Calculated properties

Compound  System  Method  Remark  Result
an isolated pair of neutral C and Ge atoms  lowest electronic state found, relative to the separate atoms  scalar-relativistic CCSD(T)  not checked against measurements  pair potential V(r) at r = 0.9 Å 47.25 eV; pair potential V(r) at r = 1 Å 28.37 eV; pair potential V(r) at r = 1.1 Å 16.00 eV; pair potential V(r) at r = 1.2 Å 7.928 eV; pair potential V(r) at r = 1.3 Å 2.832 eV; pair potential V(r) at r = 1.4 Å -0.229 eV
isolated neutral Rb–Pd atom pair  state: lowest found, energy reference: free atoms  scalar-relativistic MP2  not checked against measurements  pair potential V(r) at r = 0.45 Å 3473.8 eV; pair potential V(r) at r = 0.5 Å 2493.4 eV; pair potential V(r) at r = 0.6 Å 1398.3 eV; pair potential V(r) at r = 0.7 Å 842.0 eV; pair potential V(r) at r = 0.8 Å 516.5 eV; pair potential V(r) at r = 0.9 Å 313.7 eV
isolated neutral C–Ar atom pair  state: lowest found, energy reference: free atoms  scalar-relativistic ωB97M-V  not checked against measurements  pair potential V(r) at r = 0.35 Å 767.0 eV; pair potential V(r) at r = 0.4 Å 550.8 eV; pair potential V(r) at r = 0.45 Å 409.8 eV; pair potential V(r) at r = 0.5 Å 315.1 eV; pair potential V(r) at r = 0.6 Å 199.0 eV; pair potential V(r) at r = 0.7 Å 123.7 eV
an isolated pair of neutral In and Os atoms  lowest electronic state found, relative to the separate atoms  scalar-relativistic r2SCAN  not checked against measurements; lacks spin-orbit coupling, which matters here  pair potential V(r) at r = 1.1 Å 182.2 eV; pair potential V(r) at r = 1.2 Å 118.2 eV; pair potential V(r) at r = 1.3 Å 76.88 eV; pair potential V(r) at r = 1.4 Å 50.13 eV; pair potential V(r) at r = 1.5 Å 32.74 eV; pair potential V(r) at r = 1.6 Å 20.90 eV